Simulation summary

Q: What does optB88-vdW give for the P_Se defect (site 1 of 4) in orthorhombic niobium tungsten molybdenum selenide NbW2MoSe8 (Imm2, #44) (6.25% P substitution) (remark: doubtful)?
A: The electronic DOS in a window of about ±0.4 eV centered on the Fermi energy is 0.399 states/eV per atom.

Q: What does PBE give for B2 MnHg?
A: The electronic DOS in a window of about ±0.4 eV centered on the Fermi energy is 0.607 states/eV per atom and the max. atomic spin moment m_s is 3.871 μB.
Measurements on MnHg (Pm-3m) find an ordered moment of 3.9 μB (for Mn, neutron diffraction).

Task: estimate the PW91 result for InAg (P4/mmm).
Answer: electronic DOS in a window of about ±0.4 eV centered on the Fermi energy 0.346 states/eV per atom

Q: What does rev-vdW-DF2 give for the neutral Te_Cr defect in hexagonal CrVSe2Te2 (P-6m2, #187) (24-atom host supercell)?
A: The electronic DOS in a window of about ±0.4 eV centered on the Fermi energy is 0.726 states/eV per atom, the spin polarisation in the vicinity of the Fermi level is -1.70 %, the net spin magnetization integrated over the cell is 6.92 μB and the max. atomic spin moment m_s is 1.204 μB.

Q: What does PBEsol give for tetragonal platinum nickel silicide PtNiSi2 (P4mm, #99)?
A: The electronic DOS in a window of about ±0.4 eV centered on the Fermi energy is 0.257 states/eV per atom.

Task: estimate the LDA result for the Cl_Te defect in rhombohedral indium lead telluride InPbTe2 (R-3m, #166) (12.5% Cl substitution).
Answer: electronic DOS in a window of about ±0.4 eV centered on the Fermi energy 0.390 states/eV per atom

Task: estimate the PBEsol result for the neutral V_Ge defect in tetragonal ordered Ba0.5Sr0.5GeO3 (P4/mmm, #123) (40-atom host supercell) (remark: doubtful).
Answer: electronic DOS in a window of about ±0.4 eV centered on the Fermi energy 0.430 states/eV per atom

Task: estimate the PBE result for a neutral N vacancy in WN (P-3m1) (36-atom cell).
Answer: electronic DOS in a window of about ±0.4 eV centered on the Fermi energy 0.393 states/eV per atom